Computed values

crystal  space group  system  method  remark  result
C14 ScOs$_{2}$  -  magnesium-on-scandium substitution, 1-in-12 replacement  r²SCAN  -  electronic density of states near the Fermi level (within about 0.4 eV) 0.837 states/eV per atom
ZrTiSi$_{2}$  P2$_{1}$/m  neutral silicon vacancy (next to 2 Si, 3 Ti and 4 Zr), 32-atom simulation cell  LDA  -  electronic density of states near the Fermi level (within about 0.4 eV) 0.508 states/eV per atom
Ti$_{2}$TaNiPd$_{2}$Ge$_{3}$  Amm2  -  LDA  -  electronic density of states near the Fermi level (within about 0.4 eV) 0.619 states/eV per atom
ZrTiN$_{2}$  R$\bar{3}$m  vanadium-on-titanium substitution, 1-in-7 replacement  PBEsol  -  electronic density of states near the Fermi level (within about 0.4 eV) 0.415 states/eV per atom
NbWSe$_{3}$Te  P3m1  neutral tungsten vacancy, 24-atom simulation cell  r2SCAN+D3(BJ)-ATM  doubtful  electronic density of states near the Fermi level (within about 0.4 eV) 0.785 states/eV per atom
MnFe$_{2}$Co$_{2}$Ni$_{7}$  Pmmm  -  PBEsol  -  electronic density of states near the Fermi level (within about 0.4 eV) 0.882 states/eV per atom; spin polarization near E$_{F}$ -39.63 %; maximum local spin moment 3.087 μ_B
Pt2SSe2Te  P3m1  P substituting for S, 1 in 4  PBE+D3(BJ)  -  electronic density of states near the Fermi level (within about 0.4 eV) 0.278 states/eV per atom
Ta$_{2}$V$_{3}$Mn  R$\bar{3}$m  iron-on-vanadium substitution, 1-in-12 replacement  PBEsol  -  electronic density of states near the Fermi level (within about 0.4 eV) 0.721 states/eV per atom
NbSi$_{3}$C$_{4}$  P3m1  neutral lithium in an interstitial position, 32-atom simulation cell  rSCAN  -  electronic density of states near the Fermi level (within about 0.4 eV) 0.279 states/eV per atom
NbWC2  P-6m2  Se substituting for C (next to 3 Nb and 3 W), 1 in 16  PBE  -  electronic density of states near the Fermi level (within about 0.4 eV) 0.332 states/eV per atom
PdTaNbS6  Cm  neutral S vacancy (site 1 of 6), 27-atom cell  r2SCAN+D3(BJ)  -  electronic density of states near the Fermi level (within about 0.4 eV) 0.252 states/eV per atom
TiTaAl$_{6}$  P4/mmm  silicon-on-aluminum substitution (next to 8 Al, 2 Ta and 2 Ti), 1-in-24 replacement  PBEsol  -  electronic density of states near the Fermi level (within about 0.4 eV) 0.283 states/eV per atom